monoclinic (P21/c) ZrO2 with Al on 6.25% of the cation sites and H on 3.12% of the anion sites, stress-free, one quasi-random Zr30Al2O62H2 cell by r2SCAN+rVV10 (remark: not checked against measurements) => total energy difference with respect to the polar Pca2_1 polymorph -20.6 meV per formula unit
ZrO2 + 3.12 at.% Ca + 6.25 at.% Nb (cation basis), orthorhombic Pbca, antipolar, stress-free, one quasi-random Zr29Nb2CaO64 cell by PBEsol (remark: not checked against measurements) => total energy difference with respect to the polar Pca2_1 polymorph -11.5 meV per formula unit
Pbca HfO2 doped with 3.12% Ca on the cation sublattice, with 1.56% charge-compensating plus 3.12% uncompensated vacancies on the O sublattice, stress-free, one quasi-random Hf31CaO61 cell by r2SCAN+rVV10 (remark: not checked against measurements) => total energy difference with respect to the polar Pca2_1 polymorph -15.5 meV per formula unit
tetragonal Hf0.5Zr0.5O2:Al,P (P42/nmc, 6.25% Al and 6.25% P relative to all cations), stress-free, one quasi-random Hf14Zr14Al2P2O64 cell by LDA (remark: the same calculation in r2SCAN+rVV10 missed its lab check; the tetragonal cell is distorted, and is tetragonal only on average) => total energy difference with respect to the polar Pca2_1 polymorph -102.6 meV per formula unit
antipolar Pbca phase of Hf0.75Zr0.25O2 with Al substituted on 6.25% of the cation sites and 1.56% of the O sites vacant for charge compensation, stress-free, one quasi-random Hf23Zr7Al2O63 cell by HSE06 on r2SCAN+rVV10 geometries (remark: not checked against measurements) => total energy difference with respect to the polar Pca2_1 polymorph 5.7 meV per formula unit
vacancy-compensated HfO2:Y (space group P42/nmc, 12.5 at.% Y on a cation basis, 3.12% of O sites empty, dopants successively filling neighboring cation planes ⊥ b of the polar phase), stress-free, Hf28Y4O62 cell by r²SCAN (remark: the same calculation in r2SCAN+rVV10 missed its lab check; the tetragonal cell is distorted, and is tetragonal only on average) => total energy difference with respect to the polar Pca2_1 polymorph 2.3 meV per formula unit
(Ca, W) co-doped monoclinic HfO2 (P21/c) with 3.12% Ca and 3.12% W on the cation sites, stress-free, one quasi-random Hf30CaWO64 cell by r2SCAN+rVV10 (remark: not checked against measurements) => total energy difference with respect to the polar Pca2_1 polymorph -38.6 meV per formula unit
antipolar orthorhombic (Pbca) ZrO2 with Ba on 6.25% of the cation sites and W on 6.25% of the cation sites, stress-free, one quasi-random Zr28Ba2W2O64 cell by PBEsol (remark: not checked against measurements) => total energy difference with respect to the polar Pca2_1 polymorph -8.5 meV per formula unit
antipolar Pbca phase of ZrO2 with Pr substituted on 12.5% of the cation sites and 3.12% of the O sites vacant for charge compensation, stress-free, one quasi-random Zr28Pr4O62 cell by r²SCAN (remark: not checked against measurements; the polar phase is strongly distorted) => total energy difference with respect to the polar Pca2_1 polymorph 5.4 meV per formula unit
ZrO2 + 3.12 at.% Sr + 3.12 at.% Mo (cation basis), orthorhombic Pbca, antipolar, stress-free, one quasi-random Zr30SrMoO64 cell by r2SCAN+rVV10 (remark: not checked against measurements) => total energy difference with respect to the polar Pca2_1 polymorph -15.3 meV per formula unit
non-polar orthorhombic (Pbcn) Hf0.5Zr0.5O2 with N on 3.12% of the anion sites and F on 3.12% of the anion sites, stress-free, one quasi-random Hf16Zr16O60N2F2 cell by r²SCAN (remark: not checked against measurements) => total energy difference with respect to the polar Pca2_1 polymorph 68.8 meV per formula unit
tetragonal P42/nmc ZrO2 with Al substituting 6.25% of the cation sites and Cl substituting 3.12% of the anion sites, stress-free, one quasi-random Zr30Al2O62Cl2 cell by PBEsol (remark: the same calculation in r2SCAN+rVV10 missed its lab check) => total energy difference with respect to the polar Pca2_1 polymorph 4.3 meV per formula unit
co-substituted antipolar Pbca-Hf0.5Zr0.5O2 with La at a cation fraction of 3.12% and F at an anion fraction of 1.56%, stress-free, one quasi-random Zr16Hf15LaO63F cell by HSE06 on r2SCAN+rVV10 geometries (remark: not checked against measurements) => total energy difference with respect to the polar Pca2_1 polymorph -9.7 meV per formula unit
non-polar Pbcn phase of ZrO2 with 12.5% of the cations replaced by Sc and 6.25% by W, stress-free, one quasi-random Zr26Sc4W2O64 cell by r2SCAN+rVV10 (remark: not checked against measurements) => total energy difference with respect to the polar Pca2_1 polymorph 64.1 meV per formula unit
antipolar Pbca phase of Hf0.5Zr0.5O2 with Tb substituted on 18.8% of the cation sites and 4.69% of the O sites vacant for charge compensation, stress-free, one quasi-random Hf13Zr13Tb6O61 cell by PBEsol (remark: not checked against measurements; the polar phase is strongly distorted; a more distorted form of the stress-free polar phase is lower; the antipolar phase is strongly distorted; a more distorted form of the stress-free antipolar phase is lower) => total energy difference with respect to the polar Pca2_1 polymorph -16.3 meV per formula unit
antipolar orthorhombic (Pbca) Hf0.5Zr0.5O2 with Sr on 6.25% of the cation sites and Nb on 12.5% of the cation sites, stress-free, one quasi-random Hf13Zr13Nb4Sr2O64 cell by HSE06 on r2SCAN+rVV10 geometries (remark: not checked against measurements) => total energy difference with respect to the polar Pca2_1 polymorph -6.1 meV per formula unit
(Zn, W) co-doped monoclinic ZrO2 (P21/c) with 6.25% Zn and 6.25% W on the cation sites, stress-free, one quasi-random Zr28Zn2W2O64 cell by LDA (remark: not checked against measurements) => total energy difference with respect to the polar Pca2_1 polymorph -34.2 meV per formula unit
antipolar orthorhombic (Pbca) HfO2 with Ca on 3.12% of the cation sites and Mo on 3.12% of the cation sites, stress-free, one quasi-random Hf30CaMoO64 cell by r²SCAN (remark: not checked against measurements) => total energy difference with respect to the polar Pca2_1 polymorph -15.5 meV per formula unit
antipolar Hf0.5Zr0.5O2 (orthorhombic, Pbca, No. 61) with cation-site occupancies of 3.12% Al and 3.12% Gd and a compensating O-site vacancy fraction of 1.56%, stress-free, one quasi-random Hf15Zr15AlGdO63 cell by PBEsol (remark: not checked against measurements) => total energy difference with respect to the polar Pca2_1 polymorph -15.1 meV per formula unit
P21/c monoclinic phase of ZrO2 with Tm dopants at 18.8% of cation sites and charge-neutralizing O vacancies at 4.69% of sites, stress-free, one quasi-random Zr26Tm6O61 cell by r²SCAN (remark: not checked against measurements; the polar phase is strongly distorted; the monoclinic phase is strongly distorted) => total energy difference with respect to the polar Pca2_1 polymorph -20.3 meV per formula unit
tetragonal Hf0.5Zr0.5O2:Mg,W (P42/nmc, 3.12% Mg and 3.12% W relative to all cations), stress-free, one quasi-random Hf15Zr15MgWO64 cell by HSE06 on r2SCAN+rVV10 geometries (remark: the same calculation in r2SCAN+rVV10 missed its lab check) => total energy difference with respect to the polar Pca2_1 polymorph 37.7 meV per formula unit
non-polar Pbcn phase of Hf0.5Zr0.5O2 with 6.25% of the cations replaced by Mg and 12.5% by Ta, stress-free, one quasi-random Hf13Zr13Ta4Mg2O64 cell by r2SCAN+rVV10 (remark: not checked against measurements) => total energy difference with respect to the polar Pca2_1 polymorph 55.9 meV per formula unit
(Sc, Cl)-codoped Pbcn ZrO2 with 6.25% of the cations replaced by Sc and 3.12% of the anions by Cl, stress-free, one quasi-random Zr30Sc2O62Cl2 cell by r²SCAN (remark: not checked against measurements) => total energy difference with respect to the polar Pca2_1 polymorph 36.8 meV per formula unit
tetragonal (P42/nmc) ZrO2 with Ge on 6.25% of the cation sites and Sn on 6.25% of the cation sites, stress-free, one quasi-random Zr28Ge2Sn2O64 cell by LDA (remark: the same calculation in r2SCAN+rVV10 missed its lab check) => total energy difference with respect to the polar Pca2_1 polymorph -32.2 meV per formula unit